{"compound": "hexagonal Cl₃La", "system": "-2.4% (0001) biaxial strain", "method": "GGA-PBE", "perpendicular strain ε⊥ along the (0001) normal [%]": 2.174}
{"compound": "TiWRuPt", "space_group": "P4mm", "method": "r²SCAN", "volume [Å³ per atom]": 15}
{"compound": "InTe", "space_group": "Fm-3m", "system": "-3% uniaxial strain along [001]", "method": "r²SCAN", "lowest optical phonon frequency at Γ (imaginary shown as negative) [cm-1]": 65.21}
{"compound": "O₃PbZr", "space_group": "Amm2", "system": "+2% (001) biaxial strain", "method": "GGA-PBEsol", "theoretical bandgap energy [eV]": 2.6}